Calculated properties

bare Pt(111) vs. a-SiO2 (4.1 OH/nm²), initial uptake of tricarbonyl(trimethylenemethane)ruthenium after the inhibitor trimethoxy(propyl)silane (100 Pa; a layer with a one-molecule gap in each cell wherever it stays), precursor supplied at 10 Pa; transition-state theory on rev-vdW-DF2//r2SCAN+rVV10 (no better than guessing on published processes) (remark: this method missed its lab check on sticking probabilities; first steps on ideal surfaces, not a film's selectivity; one patch of a glass that a learned potential made; the reference surface relaxed to a lower form; the slab has a lower form; this approach missed its lab check on selectivity; uptake on Pt(111) is rough); log10 of the Pt(111)/SiO2 uptake rate ratio at 150 °C: 8.7